Calculations on the (100) facet of GeMg₂O₈Sn₂ (space group C2/m) (thickness t = 10.0 Å) with DFT (PBEsol) yield an E_surf of 0.74 J m-2. With PET-OMAD-S+D3(BJ) (machine-learned potential), we obtain for SSe₇Sn₂Zr₂ (space group P3m1) an elastic modulus C44 of 18.42 GPa and a ν_H of 0.245. Calculations on NiPtSr₆ (space group P312) with r2SCAN+rVV10 yield an atomic volume of 41.0 A^3/atom. Calculations on a neutral lanthanum-site vacancy in LaNi₂O₄ (space group I4₁/a) (28-atom simulation cell) with DFT (PBEsol) yield a DOS near E_F (about ±0.4 eV) of 0.624 states/eV per atom, a spin polarization P close to the Fermi level of -63.22 %, a net spin magnetisation per cell of 7 μ_B and a highest spin moment of any atom of 0.620 μ_B. Calculations on As substituting for P in GaPO2S2 (space group P1) (1 in 6) with DFT (PBEsol) yield a substitutional energy of 2.38 eV. With DFT (PBEsol), we obtain for neutral selenium on the carbon site in AlC₂Hf₄Se (space group P-6m2) (32-atom host supercell, chemical potentials taken from the elemental phases) a defect formation energy of 2.10 eV. Calculations on the (001) facet of alpha-O₄Sr₂V (thickness t = 6.3 Å) with DFT (r2SCAN) yield a DOS near E_F (about ±0.2 eV) of 0.375 states/eV per atom, a spin polarization P close to the Fermi level of 96.65 % and a highest spin moment of any atom of 0.972 μ_B. Calculations on MoTaW₅ (space group Fmm2) with DFT (r2SCAN) yield a lattice parameter along the a axis of 3.179 angstrom, a b-axis length of 4.510 angstrom, a c of 31.47 angstrom, a density of 17.61 g/cm3, an average nearest-neighbor distance of 2.733 angstrom and a min. internuclear distance of 2.726 angstrom. With DFT (r2SCAN), we obtain for AlAs₂Ga₂N (space group Cm) a DOS near E_F (about ±0.4 eV) of 0.027 states/eV per atom. With DFT (PBEsol), we obtain for a neutral silicon-site vacancy (next to 2 Ge, 2 Mo, 6 Ru and 4 Si) in Ge₂Mo₂Ru₃Si₃ (space group P2/m) (30-atom host supercell, chemical potentials taken from the elemental phases) a defect formation energy of 1.90 eV. Calculations on Ni substituting for Au in CaAu4Cd2 (space group I4/mmm) (1 in 16) with DFT (r2SCAN) yield a DOS near E_F (about ±0.4 eV) of 0.310 states/eV per atom. Calculations on a neutral Lu vacancy (site 1 of 4) in Ca3Lu4O9 (space group R3) (32-atom cell) with DFT (r2SCAN) yield a net spin magnetisation per cell of 3 μ_B and a highest spin moment of any atom of 0.475 μ_B. Calculations on neutral scandium on the platinum site (11-fold site) in PPt₅Sc (space group P4/mmm) (28-atom host supercell, chemical potentials taken from the elemental phases) with DFT (LDA) (remark: doubtful: it includes the strain energy of another functional's geometry) yield a defect formation energy of -0.68 eV. Calculations on neutral silver on the gold site in AgAuTe₄ (space group P2/c) (24-atom simulation cell) with r2SCAN+D4 yield a computed E_LUMO − E_HOMO of 0.000 eV. With DFT (PBEsol), we obtain for IrS₆Sr₄ (space group R-3c) a reflectance at 589 nm of 26.90 %, a n(589 nm) of 3.110, an extinction coefficient at 589 nm of 0.356, a n(193 nm) of 2.050 and an extinction coefficient at 193 nm of 1.650. Calculations on a substitutional palladium impurity at the silver site (site 4 of 4) in Ag₄CdGe₂S₇ (space group Cc) (1 out of 8) with PBEsol+DMFT yield a largest local d moment surviving at long times in the paramagnet of 0.544 μ_B and a largest instantaneous d-shell magnetic moment of 0.840 μ_B.